DFT results

PET-MAD-S 1.6 (machine-learned potential) predicts that PbSi5C3Ge3 [P3m1] has an elastic constant C11 of 136.7 GPa, an elastic constant C12 of 45.13 GPa, an elastic constant C13 of 67.79 GPa, an elastic constant C33 of 177.8 GPa and an elastic constant C44 of -82.39 GPa.
r2SCAN+rVV10 predicts that carbon ditelluride [R3̄c] has a formation energy of 1.15 eV/atom.